First-principles data

## a-InGaZnO₄ (low density, 4.75 g/cc), O atom (bonded to 2 In and 1 Ga at 1.82 to 2.13 Å), pristine, quenched model 2
LAK on r2SCAN geometries results
remark: such values missed their lab check; a learned potential made the glass
C_Q(¹⁷O): 4.15 MHz